{"formula": "PbLuO2", "sg": "R-3m", "xc": "r2SCAN meta-GGA", "bulk modulus B [GPa]": 111}
{"formula": "monoclinic Tl11CuPa4F32", "sg": "Cm", "xc": "PBE0", "volume per atom [Å³ per atom]": 19.9}
{"formula": "rhombohedral Ag3InSb2S6", "sg": "R3", "xc": "r²SCAN+rVV10", "volume per atom [Å³ per atom]": 25.3}
{"formula": "orthorhombic Ca6Au2Si9", "sg": "Fmm2", "xc": "r2SCAN meta-GGA", "volume per atom [Å³ per atom]": 22.0}
{"formula": "monoclinic V2O5", "sg": "P21/c", "case": "(10-2)-oriented surface, on: anion", "xc": "r²SCAN+U", "energy of adsorption Ead of H bound to an anion [eV]": -1.00}
{"formula": "orthorhombic Al12O17", "sg": "Cmcm", "xc": "r²SCAN+rVV10", "volume per atom [Å³ per atom]": 10.6}
{"formula": "tetragonal TlCu2Te2", "sg": "I4/mmm", "xc": "r²SCAN+rVV10", "volume per atom [Å³ per atom]": 24.3}
{"formula": "RbK2VO4", "sg": "Pnma", "xc": "r2SCAN meta-GGA", "volume per atom [Å³ per atom]": 17.9}